First-principles data

Mg4Zn3 (P6/mmm), Cd replacing Mg (14-fold site), 1 out of 24
functional: r²SCAN+D3(BJ)-ATM
ΔE_sub: 0.07 eV